Calculated properties

crystal & theory & result \\
\hline
SiHOC(CH3)(CHC(CH3)(O)) adsorbed on Ni/Si-terminated NiSi(111) & rev-vdW-DF2 & closest O(ads)–Si(surf) contact 1.69 Å; closest C(ads)–Si(surf) contact 2.04 Å; shortest Si-Si bond length at the adsorbate/surface interface 2.39 Å; r_max(C–C), adsorbate-internal bonds 1.54 Å; r_max(C–O), adsorbate-internal bonds 1.45 Å; O–Si bond length in the adsorbate 1.66 Å \\
adsorbed PO on Si-terminated C54-TiSi2(111) & rev-vdW-DF2 & closest O(ads)–Si(surf) contact 1.76 Å; closest O(ads)–Ti(surf) contact 2.26 Å; closest P(ads)–Si(surf) contact 2.34 Å; closest P(ads)–Ti(surf) contact 2.51 Å; O–P bond length in the adsorbate 1.74 Å \\